L12 Ir<sub>3</sub>Ta (No. 221) | phonons alone in r²SCAN, at 300 K | electron MFP at 300 K from r²SCAN: 21.5 nm